Computed values

HSE06 gives trigonal Ca10V6O25 (P-3, no. 147) a theoretical smallest direct gap of 4.01 eV and a theoretical fundamental gap including spin–orbit effects of 3.99 eV. HSE06 predicts that tetragonal GdMnON (P4/nmm, no. 129) has a theoretical smallest direct gap of 0.44 eV. HSE06 gives tetragonal LiAuGa2Te4 (I-4, no. 82) a theoretical smallest direct gap of 1.50 eV, a theoretical fundamental gap including spin–orbit effects of 1.25 eV and a theoretical direct gap E_g,dir with spin-orbit coupling included of 1.25 eV. HSE06 gives CaGeO3 garnet a theoretical smallest direct gap of 4.65 eV and a theoretical fundamental gap including spin–orbit effects of 4.58 eV. HSE06 predicts that Zr(NH3)F4 (P-1) has a theoretical smallest direct gap of 7.00 eV and a theoretical fundamental gap including spin–orbit effects of 6.81 eV. HSE06 gives monoclinic RbMnTiCl6 (C2/c, no. 15) a theoretical smallest direct gap of 2.74 eV. HSE06 gives monoclinic CoTa2S6 (C2/m, no. 12) a theoretical smallest direct gap of 0.51 eV and a theoretical fundamental gap including spin–orbit effects of 0.45 eV. HSE06 gives monoclinic Pb2InNpBr8 (P2/m, no. 10) a theoretical smallest direct gap of 2.95 eV. HSE06 predicts that HgSbI (C2/m) has a theoretical smallest direct gap of 1.74 eV, a theoretical fundamental gap including spin–orbit effects of 1.25 eV and a theoretical direct gap E_g,dir with spin-orbit coupling included of 1.62 eV. HSE06 predicts that triclinic CuC10N2H6I4Br2 (P-1, no. 2) has a theoretical smallest direct gap of 2.54 eV and a theoretical fundamental gap including spin–orbit effects of 2.45 eV. r2SCAN+rVV10 gives monoclinic C10H8F3NO3S (P2_1, no. 4) a theoretical smallest direct gap of 4.46 eV. HSE06 gives monoclinic Cs6HgBr5 (C2/m, no. 12) a theoretical smallest direct gap of 0.66 eV and a theoretical fundamental gap including spin–orbit effects of 0.71 eV.